{"compound": "K4Ru2OCl10", "space_group": "I4/mmm", "system": "Se substituting for Cl (1-fold site), 1 in 20", "method": "DFT-PBEsol", "remark": "doubtful: it relaxed to a cell whose proportions differ from the given one's by over 8%", "net spin magnetization integrated over the cell [μ_B]": 1, "largest on-site spin moment [μ_B]": 0.460}
{"compound": "Co4PtNi2", "space_group": "Cm", "method": "EAM (force field)", "average volume per atom [Å³ per atom]": 11.7}
{"compound": "YInAl6N8", "space_group": "Pm", "system": "neutral nitrogen vacancy defect (site 2 of 8), 32-atom supercell", "method": "DFT-HSE06", "theoretical largest gap near E_F [eV]": 1.874, "theoretical E_LUMO − E_HOMO [eV]": 0.347, "net spin magnetization integrated over the cell [μ_B]": 1, "largest on-site spin moment [μ_B]": 0.089}
{"compound": "Sc3Se", "space_group": "Cmcm", "method": "LAK", "density of electronic states g(E) within roughly 0.4 eV on either side of the Fermi level [states/eV per atom]": 0.849}
{"compound": "ScGeSe", "space_group": "P4/nmm", "system": "(100)-oriented surface, 9.2 Å slab", "method": "DFT-r2SCAN", "density of electronic states g(E) within roughly 0.2 eV on either side of the Fermi level [states/eV per atom]": 0.397}
{"compound": "TaIr", "space_group": "Pmma", "system": "molybdenum-on-tantalum substitution (site 2 of 2), substituted fraction x = 1/12", "method": "DFT-HSE06", "substitution energy [eV]": 0.50}
{"compound": "Ag2Al2STe3", "space_group": "C2", "method": "DFT-r2SCAN", "bulk elastic modulus [GPa]": 50}
{"compound": "orthorhombic TlBr", "system": "two-dimensional crystal, layer number N = 1", "method": "r²SCAN+rVV10", "ionization potential [eV]": 5.52}
{"compound": "AgPS4", "space_group": "P-1", "system": "selenium-on-phosphorus substitution, substituted fraction x = 1/6", "method": "r²SCAN+D3(BJ)", "lattice parameter a [angstrom]": 5.863, "unit-cell parameter b [angstrom]": 6.874, "cell parameter along the c axis [angstrom]": 7.506, "average nearest-neighbor distance at the 4-coordinate dopant site [angstrom]": 2.425, "relative change in mean atomic volume [%]": -2.429}
{"compound": "BaTiF6", "space_group": "R-3m", "system": "(11-20) surface, 14.8 Å film", "method": "DFT-HSE06", "surface energy per unit area [J/m2]": 0.18}
{"compound": "PtS", "space_group": "P42/m", "system": "magnesium-on-platinum substitution (site 3 of 3), substituted fraction x = 1/16", "method": "DFT-r2SCAN", "lattice parameter a [angstrom]": 6.462, "cell parameter along the c axis [angstrom]": 6.668, "average nearest-neighbor distance at the 4-coordinate dopant site [angstrom]": 2.498, "relative change in mean atomic volume [%]": 1.167}
{"compound": "Nb2RuAl3", "system": "film with its surfaces parallel to the (10-10) planes, ~13 Å thick, indexed on the ordered crystal's axes, outermost Al replaced by Si", "method": "DFT-HSE06", "theoretical energy gap [eV]": 0.00}
{"compound": "BiSb2GaTe6", "space_group": "Cm", "system": "two-dimensional crystal, 3 monolayers", "method": "BEEF-vdW", "CBM depth below vacuum [eV]": 4.55}
{"compound": "V6Cr7", "space_group": "R-3m", "system": "molybdenum-on-vanadium substitution (15-fold site), substituted fraction x = 1/24", "method": "DFT-r2SCAN", "substitution energy [eV]": -0.04}
{"compound": "Zn3Cd5SeTe7", "space_group": "Pmm2", "method": "mBJ", "remark": "doubtful", "extinction coefficient k at 589 nm": 0.089, "n at 193 nm": 1.929, "extinction coefficient k at 193 nm": 2.137}
{"compound": "Mg2CdS2Se", "space_group": "Cmc21", "system": "(100) surface, 6.2 Å film", "method": "HISS", "ionization potential [eV]": 7.05}
{"compound": "YHf2Rh3", "space_group": "P4/mmm", "method": "DFT-r2SCAN", "density of electronic states g(E) within roughly 0.4 eV on either side of the Fermi level [states/eV per atom]": 0.660}
{"compound": "In3Se2S2", "space_group": "C2/m", "system": "(001)-oriented surface, 19.9 Å slab", "method": "DFT-HSE06", "work function Φ [eV]": 4.60}
{"compound": "Ta4AuSiC2", "space_group": "P-6m2", "system": "(11-20)-oriented surface, 6.3 Å slab", "method": "r²SCAN+D3(BJ)", "surface energy per unit area [J/m2]": 3.00}
{"compound": "ScPt2Zn", "space_group": "P4/mmm", "method": "HSEsol", "density of electronic states g(E) within roughly 0.2 eV on either side of the Fermi level [states/eV per atom]": 0.195, "average electron speed at the Fermi level [10⁵ m/s]": 10.24}
{"compound": "YRhPtSi2", "space_group": "I-4m2", "method": "DFT-HSE06", "density of electronic states g(E) within roughly 0.4 eV on either side of the Fermi level [states/eV per atom]": 0.393}
{"compound": "BaZn2Si2", "space_group": "I4/mmm", "system": "(100) surface, 8.9 Å film", "method": "HISS+SOC", "remark": "doubtful: it includes the strain energy of another functional's geometry", "surface energy per unit area [J/m2]": 0.84}
{"compound": "InGa2AsSb2", "space_group": "P3m1", "system": "germanium-on-gallium substitution (site 2 of 4), substituted fraction x = 1/12", "method": "WC", "remark": "doubtful: it includes the strain energy of another functional's geometry", "substitution energy [eV]": 0.81}
{"compound": "Ga3Al2N3P2", "space_group": "R3m", "system": "(11-20) surface, 6.8 Å film", "method": "DFT-HSE06", "CBM depth below vacuum [eV]": 3.72}
{"compound": "Si7C4Ge3", "space_group": "P1", "method": "DFT-PBEsol", "density of electronic states g(E) within roughly 0.4 eV on either side of the Fermi level [states/eV per atom]": 0.148}
{"compound": "Zr3Pd3Zn2Al", "space_group": "Amm2", "system": "neutral palladium interstitial, pure-element reservoirs, 27-atom supercell", "method": "DFT-HSE06", "remark": "doubtful: it includes the strain energy of another functional's geometry", "formation enthalpy [eV]": 0.93}
{"compound": "MgSc4Ag5", "space_group": "P4/mmm", "system": "neutral Ag vacancy (site 2 of 3), 40-atom cell, from the pure elements", "method": "MACE-MPA-0 (machine-learned potential)", "formation enthalpy [eV]": 1.20}
{"compound": "YPt6B2", "space_group": "P-31m", "system": "gallium-on-boron substitution, substituted fraction x = 1/6", "method": "DFT-PBEsol", "density of electronic states g(E) within roughly 0.4 eV on either side of the Fermi level [states/eV per atom]": 0.320}
{"compound": "TaNbRu4Rh2", "space_group": "Pmm2", "method": "N12", "density of electronic states g(E) within roughly 0.4 eV on either side of the Fermi level [states/eV per atom]": 0.990}
{"compound": "CaV2O6", "space_group": "C2/m", "system": "chromium-on-vanadium substitution, x_Cr = 8.33%", "method": "WC", "net spin magnetization integrated over the cell [μ_B]": 1, "largest on-site spin moment [μ_B]": 0.882}
{"compound": "ThFe2Ge2", "space_group": "I4/mmm", "system": "indium-on-germanium substitution, substituted fraction x = 1/10", "method": "OFR2", "remark": "doubtful: it includes the strain energy of another functional's geometry", "substitution energy [eV]": 1.89}
{"compound": "HfTaSi", "space_group": "I4/mmm", "system": "(001)-oriented surface, 21.7 Å slab", "method": "DFT-HSE06", "work function Φ [eV]": 3.18}